According to DFT (PBEsol), the neutral Ca vacancy in CaLa2Zn (Immm) (36-atom cell) has a mean outward relaxation of the nearest neighbours around the defect of -0.089 Å and a maximum change in position of a host atom of 0.560 Å.
At the TM level, a Zr dopant on a Ta site (site 2 of 2) in Ti3Ta2NbRu6 (P4mm) (1 in 4) (remark: doubtful: it includes the strain energy of another functional's geometry) shows a substitution energy of -0.6 eV.
According to r²SCAN+D3(BJ)-ATM, neutral H in an interstitial position in Sc4CSb2 (I4/mmm) (35-atom cell) has a N(E) within ~0.4 eV of E_F of 0.673 states/eV per atom.
At the DFT (PBEsol) level, a Rb dopant on a Ba site in Ruddlesden-Popper Ba2SnO4 (1 in 10) shows a theoretical maximum gap around the Fermi energy of 2.770 eV and a theoretical highest occupied to lowest unoccupied eigenvalue gap of 0.000 eV.
At the optB88-vdW level, a neutral S interstitial in Zr3TaS8 (R-3m) (24-atom cell, from the pure elements) (remark: doubtful: it includes the strain energy of another functional's geometry) shows a defect formation energy of 1.1 eV.
According to DFT (PBEsol), a Li dopant on a Si site (site 3 of 5) in 15R-SiC (R3m) (1 in 35) has a substitution energy of 5.8 eV.
According to DFT (PBEsol), CsClF6 (R-3m) (remark: doubtful) has a m_e* of 2.37 m₀.
At the r²SCAN+rVV10 level, Cl substituting for Te (next to 3 Sc) in SrSc2Te4 (P21/m) (1 in 16) (remark: doubtful) shows a total spin moment per cell of 0.111 μ_B and a maximum site-projected spin moment of 0.028 μ_B.
At the r²SCAN+SOC level, the (110) surface of Ru2Ir3Zn (P4/mmm) (5.7 Å film) shows a workfunction of 5.1 eV.
According to OFR2, La2ZrPd9 (P4/mmm) has a N(E) within ~0.4 eV of E_F of 0.234 states/eV per atom.
According to r2SCAN meta-GGA, a neutral Nb-on-Ta antisite in ordered Ta0.2Nb0.8Mo (P4/mmm) (40-atom cell) has a N(E) within ~0.4 eV of E_F of 0.702 states/eV per atom.
According to r2SCAN meta-GGA, Ba2PbF6 (Immm) has a m_e* of 0.93 m₀.
At the DFT (PBEsol) level, Mn substituting for Cr in WCr4Al (F-43m) (1 in 16) shows a N(E) within ~0.4 eV of E_F of 0.760 states/eV per atom.
According to r2SCAN meta-GGA, the Ag7Al3 (110) surface (Pmm2) (9.4 Å film) has a workfunction of 4.5 eV.
At the HSE06 hybrid DFT level, the (100) surface of Cu2InAlS2Se2 (C2) (11.0 Å film) shows a conduction band minimum below the vacuum level of 3.5 eV.
At the r2SCAN meta-GGA level, the Ru7Co (11-20) surface (P-6m2) (6.7 Å film) shows a N(E) within ~0.2 eV of E_F of 1.028 states/eV per atom, a spin polarization near the Fermi level of 0.50 % and a maximum site-projected spin moment of 2.124 μ_B.
At the HSE06 hybrid DFT level, Rb2ZnAsH (P21/m) shows a shortest interatomic distance d_min of 1.715 Å.
At the r²SCAN+rVV10 level, neutral interstitial C in Si8C7Ge (F-43m) (64-atom cell) shows a theoretical highest occupied to lowest unoccupied eigenvalue gap of 0.040 eV.
At the DFT (PBEsol) level, a W dopant on a Ta site in Na2LiTaS4 (P-42m) (1 in 4) shows a total spin moment per cell of 1.002 μ_B and a maximum site-projected spin moment of 0.592 μ_B.
At the r²SCAN+D3(BJ) level, NbV3O10 (Pm) shows a m_e* of 2.73 m₀.
At the HISS level, the (010) surface of Rb2MgZn2Se4 (C2/m) (6.0 Å film) shows a theoretical energy band gap of 1.8 eV.
According to SOGGA11, Sr4Ni4Sn7Si (Cm) (remark: doubtful: it includes the strain energy of another functional's geometry) has a ΔH_mix relative to SrNiSi2 (Cmcm) and SrNiSn2 (Cmcm) of 9.399 meV/atom.
According to r2SCAN meta-GGA, the neutral Cu vacancy in PdCu4Sb (F-43m) (24-atom cell) has a N(E) within ~0.4 eV of E_F of 0.418 states/eV per atom.
According to r²SCAN+SOC, a Br dopant on a Cu site in CuBC4N4 (P-43m) (1 in 4) has a theoretical maximum gap around the Fermi energy of 1.904 eV and a theoretical highest occupied to lowest unoccupied eigenvalue gap of 1.904 eV.